First-principles data

1. GaZnSc2 (110) [Fm-3m, No. 225], slab thickness = 9.3 Å: r²SCAN average distance from each atom to its closest neighbor 2.883 Å, z_max − z_min of the slab's atomic positions 7.228 Å, minimum interatomic distance 2.878 Å
2. Sn6Pd4La (001) [I-42m, No. 121], slab thickness = 15.0 Å: r²SCAN average distance from each atom to its closest neighbor 2.693 Å, z_max − z_min of the slab's atomic positions 14.16 Å, minimum interatomic distance 2.549 Å